Computed values

IrZnGa4 (space group I4/mcm), neutral Ir vacancy, 24-atom cell, from the pure elements; vdW-DF (remark: doubtful: it includes the strain energy of another functional's geometry); defect formation energy 1.18 eV